DFT results

CaLaRh2 (P4/mmm), neutral rhodium vacancy defect (Vac_Rh), 32-atom supercell; DFT (PBEsol); density of electronic states g(E) within roughly 0.4 eV on either side of the Fermi level 0.447 states/eV per atom
IrMnSiZr (F-43m); DFT (PBEsol); directionally averaged hole effective mass (harmonic mean) 0.356 m_e
Sn3GeSi12 (Cm), neutral Sn vacancy (next to 3 Si and 1 Sn), 32-atom cell, from the pure elements; LAK (remark: doubtful: it includes the strain energy of another functional's geometry); formation enthalpy 0.03 eV
ordered AlAs0.4Sb0.6 (Cm); r2SCAN meta-GGA; ΔE_f -0.39 eV/atom
AlPdPt2 (P4/mbm), neutral palladium-on-aluminum antisite defect (Pd_Al), supercell size: 32 atoms, reference: pure elements; r2SCAN meta-GGA; formation enthalpy 3.27 eV
CdF6LiRb2 (Fm-3m), magnesium substituting for lithium (Mg_Li), sublattice concentration 1/4; r2SCAN meta-GGA; density of electronic states g(E) within roughly 0.4 eV on either side of the Fermi level 0.521 states/eV per atom
(11-20) ordered ScAs0.5Sb0.5 surface (R-3m), 5.9 Å thick film; DFT (PBEsol); surface energy γ 1.38 J m⁻²
Hf2Ta3, (001) film, about 9 Å thick ({433} on the underlying cubic axes); HSE06 hybrid DFT; density of electronic states g(E) within roughly 0.2 eV on either side of the Fermi level 0.769 states/eV per atom
Al4Ir5Ta (P4/mmm), niobium substituting for tantalum (Nb_Ta), sublattice concentration 1/4; r2SCAN meta-GGA; substitution energy 0.03 eV
KSe2V (P6_3/mmc); MACE-MPA-0+D3(BJ) (machine-learned potential); cell volume per atom 21.9 Å³/atom
(0 0 1) B3TaTi surface (Cmcm), 9.2 Å thick film; DFT (PBEsol); work function φ 4.31 eV
(11-20) ordered In0.2Ga0.8P surface (R3m), 7.8 Å thick film; HSE06 hybrid DFT; theoretical minimum vertical band gap 2.389 eV
Ta3C2 (R-3c); PET-OMAD-S (machine-learned potential); ΔE_f -0.66 eV/atom
TiCo, (001) film, about 8 Å thick, with Ir for the outermost Co; DFT (PBEsol); density of electronic states g(E) within roughly 0.2 eV on either side of the Fermi level 0.708 states/eV per atom
ordered MgS0.2Te0.8 (Imm2); TASK; directionally averaged hole effective mass (harmonic mean) 0.652 m_e
(0 0 1) MgO4Ru surface (P2_1/c), 5.0 Å thick film; HSE06 hybrid DFT; theoretical minimum vertical band gap 1.395 eV